Within LDA, rhombohedral Al₇P₃As₂Sb₂ in R3m is found to have an average electron effective mass of 0.34 m0.